Within DD-PBE0 on HSE06 geometries, Na incorporated on the Ga sublattice in gallium nitride (charge +1, spin 3/2, about C3v symmetry, nucleus: Ga with 4 N at 1.94 to 1.95 Å, 3.45 Å from the atom with the most spin, mean of 3 alike) (remark: the isotropic part lacks core polarization) is found to have an isotropic ⁶⁹Ga hyperfine coupling a of -3.82 MHz and an axial ⁶⁹Ga hyperfine coupling b (A∥ = a + 2b) of 0.21 MHz.
A P vacancy defect in gallium phosphide (charge 0, spin 1/2, about Cs symmetry, nucleus: Ga with 3 P at 2.35 to 2.41 Å, with the most spin, mean of 2 alike) was studied in DD-PBE0 on HSE06 geometries (remark: this charge is never the stable one; the isotropic part lacks core polarization), where its isotropic ⁶⁹Ga hyperfine coupling a equals 602 MHz and its axial ⁶⁹Ga hyperfine coupling b (A∥ = a + 2b) equals 30.4 MHz.
A native O interstitial paired with a native O interstitial in beta-gallium oxide (C2/m, No. 12) (charge +1, spin 1/2, about C1 symmetry, nucleus: Ga with 6 O at 1.91 to 2.04 Å, 2.02 Å from the atom with the most spin) was studied in r2SCAN on HSE06 geometries (remark: this charge is never the stable one; the isotropic part lacks core polarization; in a test radical the isotropic part was over 25% off the all-electron value), where its isotropic ⁶⁹Ga hyperfine coupling a equals -49.1 MHz and its axial ⁶⁹Ga hyperfine coupling b (A∥ = a + 2b) equals 1.76 MHz.
Within HSE, an In vacancy defect in monoclinic IGZO (P2/m, No. 10) (Ga and Zn ordered in rows, charge 0, spin 1/2, on the In site with 6 O at a mean 2.19 Å, about C1 symmetry, nucleus: Ga with 4 O at 1.80 to 1.97 Å, 2.31 Å from the atom with the most spin) (remark: the state is in doubt; the isotropic part lacks core polarization) is found to have an isotropic ⁶⁹Ga hyperfine coupling a of -14.0 MHz and an axial ⁶⁹Ga hyperfine coupling b (A∥ = a + 2b) of 0.69 MHz.
An As vacancy defect paired with H in an interstitial position in gallium arsenide (charge -1, spin 1/2, about C1 symmetry, nucleus: Ga with 1 H at 1.58 Å and 3 As at 2.44 to 2.47 Å, 3.92 Å from the atom with the most spin) was studied in r2SCAN on HSE06 geometries (remark: this charge is never the stable one; the isotropic part lacks core polarization; in a test radical the isotropic part was over 25% off the all-electron value), where its isotropic ⁶⁹Ga hyperfine coupling a equals 127 MHz and its axial ⁶⁹Ga hyperfine coupling b (A∥ = a + 2b) equals 8.18 MHz.